PBEsol predicts that Si: the Si(001) surface with 1 Br, 1 P and 1 Si added, structure 03828a has an energy referenced to the starting point of -0.45 eV.